formula  symmetry  case  functional  remark  result
rutile-phase TiO2  -  (110) film strained 50% of the way to the lattice of RhO2, space group Ima2, the ideal rutile cell's axes a ≤ b, single domain at 0 K and fixed strain  r²SCAN+rVV10 with PBEsol's Born charges and ε∞  this method missed its lab check; functionals disagree on how polar it is; undoped rutile TiO2 comes out much too soft  mean zero-frequency dielectric permittivity ε(0) 2150; total (electronic + ionic) out-of-plane dielectric constant 300; εs along a 282; εb(0) 282; static permittivity εc 5890
asymmetric 61.9° grain boundary (1 -5 5)/(-7 -1 1) (Σ17) in CsCl-type ScAl  -  -  RPBE  not checked against measurements; a lower structure may exist; may depend on the cell's size  grain boundary formation energy 0.52 J m-2
Mo(NH2)(PF3) adsorbed on Mo/N-terminated β-Mo2N(001)  -  -  optB88-vdW//rev-vdW-DF2  the same calculation in rev-vdW-DF2 missed its lab check; some starts fell apart, so it may be short-lived  formation energy relative to Mo(s), HF(g), PH3(g), NH3(g) and H2(g) -2.92 eV
amorphous MoO3 with 4.1 OH per nm² (a model of molybdenum's native oxide)  -  reaction O-H* + MoO2Br2 → O-MoOBr2(OH)*, 1.46 nm² cell  r²SCAN+rVV10  this method missed its lab check on barriers; from a constrained structure, not a true saddle; one patch of a glass that a learned potential made  activation energy Ea referenced to the adsorbed state 0.54 eV; transition-state level, with the zero of energy at the separated reactants -0.43 eV
gas-phase dissociation TaF5(thf) → TaF5 + THF  -  thf: tetrahydrofuran  B2GP-PLYP-D3(BJ)//ωB97X-D3(BJ)  not checked against measurements  dissociation energy at 0 K 1.40 eV
the Σ3 (11 11 -1)/(115)[1-10] asymmetric tilt grain boundary in fcc Ir  -  -  r²SCAN  this method missed its lab check; may include another fault beside the boundary  grain boundary formation energy 1.185 J m-2; excess volume per unit area 0.18 Å
Al2Lu  Fd-3m, no. 227  randomly placed Lu vacancies, 18% of Lu sites, equivalent to 5.9 per 100 total lattice sites  GGA-PBEsol  -  RMS atomic displacement from lattice sites 0.06 Å; largest principal strain against the perfect crystal at equal volume (in any cell, uncertain by up to 2 points) 0.3 %
reaction Ru(tmm)(CO)3* → Ru(CH2C(CH)CH2)(CO)3* + H* on Ru/Si-terminated CsCl-type RuSi(110)  -  tmm: trimethylenemethane  optB88-vdW//rev-vdW-DF2  this method puts whole depositions too far uphill  ΔrE for separately adsorbed species -1.24 eV
V(OH) + O⁺ + 2e⁻ channel in the electron ionization of gas-phase VO(OH)  -  -  B2GP-PLYP-D3(BJ)//ωB97X-D3(BJ)  not checked against measurements  reaction threshold energy from thermochemistry at 0 K 20.30 eV
amorphous SiO2 with 4.1 Si-CH3 per nm²  -  reaction RuO4 → RuO4 (which only trades O with the surface, and is left with no bond to it), 1.45 nm² cell  r²SCAN+rVV10  a product has no bond to the surface, and might desorb; may include the release of crowding strain; one patch of a glass that a learned potential made; other bonds change too; the slab may have a lower form  length of the new Ru-O bond in the product 1.68 Å; length of the new O-Si bond in the product 1.62 Å
one H2O molecule on free-standing monolayer 1H-WS2 with two S vacancies, one in each face and as close as they can be  -  dissociated and chemisorbed  HSE06-D3(BJ) on r²SCAN+rVV10 geometries  one such state, which may not be the lowest  theoretical occupied–unoccupied gap at the Brillouin-zone centre (79-atom periodic sheet) 1.24 eV
SiI2CH3* → SiICH3* + I* on the Si-terminated C54-TiSi2(111) surface  -  -  rev-vdW-DF2  not checked against measurements  ΔrE for separately adsorbed species -0.19 eV